Simulation summary

AgHg₂InTe₄ in #121, at T = 300 K; r²SCAN+rVV10; cubic anharmonic force as a percentage of the harmonic force at classical thermal displacements: 26; percentage contribution of four-phonon processes to the scattering of heat-carrying phonons: 41; tunnelling contribution as a percentage of thermal conductivity: 12